DFT results

Fe9Al2Ga (space group C2/m) (C2/m-type ordering) was studied in r2SCAN (remark: doubtful: it includes the strain energy of another functional's geometry), where its formation energy from the elements equals -0.10 eV/atom.